Computed values

crystal	symmetry	system	functional	E$_{exf}$ (HSE06+TS) [meV Å⁻²]
BrGaTe	No. 58	scheme: MBD-FI, parts: layers	HSE06+TS (on r²SCAN+D3's structures)	12.0
CaS$_2$Tl$_2$	No. 166	scheme: MBD-FI, parts: layers	HSE06+TS	31.5